Cs₂CdSnTeSe₃ (space group Cmc2₁, #36)
functional: DFT-HSE06
energy relative to the Cm order: -4.188 meV/atom

Cu₂HgGeSe₃Te (space group Aem2, #39)
functional: BEEF-vdW
remark: doubtful: it includes the strain energy of another functional's geometry
energy relative to the Cm order: 1.102 meV/atom